Simulation summary

## BaRh₂B₂ (I4/mmm)
r2SCAN results
theoretical density: 6.93 g/cm^3
signed distance to the hull of all other phases (positive above): -44 meV/atom
E_coh: 5.64 eV/atom
density of states at the Fermi energy: 0.22 per eV per atom

## SrBiO₂I (Cmmm)
DD-r2SCANH with spin-orbit coupling results
offset of the lowest direct gap above the band gap computed with DD-r²SCANH: 0.24 eV

## BaCu2Te2 (Pnma)
HSE06 results
calculated band gap Eg: 1.29 eV

## IrGa₂(111) slab (Fm3̄m)
r2SCAN results
work function φ: 4.45 eV

## (2/3 CN + 1/3 Sb)/3C-SiC(111) (Si face, ε = +2.5%)
VASP (PBE) results
energy change upon grafting: 0.324 eV per site
ionisation energy: 8.91 eV
χ: 7.70 eV

## ThIr2B2 (Fddd)
r2SCAN results
mean atomic volume: 15.1 A^3/atom

## GaAl₂RhO₆ (R3̄)
r2SCAN, of the electrons alone, at long wavelengths results
refractive index: 2.143
birefringence: 0.008

## BiScO₄ (P2/c)
r2SCAN+rVV10 results
signed distance to the hull of all other phases (positive above): 18 meV/atom